DFT results

AgAu (R-3m)
functional: r²SCAN
bulk modulus B: 129 GPa

Cu$_{3}$MgV$_{4}$O$_{14}$ (P1)
functional: r²SCAN+DMFT at 600 K
share of the density of states projected onto magnetic ions at the poorer gap edge in dynamical mean-field theory (0 if there is no gap or a wide band sets it): 28 %

Y$_{2}$ScN$_{3}$ (P-3m1)
functional: HSE
calculated E$_{g}$ (direct): 1.64 eV
calculated band gap with SOC: 0.98 eV

Fe3Al (Fm-3m), (311) surface
functional: r²SCAN
surface energy per unit area: 2.21 J/m^2

ZnBe$_{2}$Te$_{3}$ (Imm2)
functional: r²SCAN
heat of formation: -0.49 eV per atom

half-Heusler ThNiSn
functional: r²SCAN+rVV10
shear modulus of elasticity: 54 GPa
modulus of elasticity in tension: 140 GPa

(110) indium disilicate surface (C2/m)
functional: r²SCAN+rVV10
ionization potential: 7.61 eV

chalcopyrite cadmium silicon arsenide
functional: HSE
Heyd–Scuseria–Ernzerhof (HSE06) bulk modulus B: 69 GPa
G$_{HSE06}$: 36 GPa
HSE06 Young's modulus: 91 GPa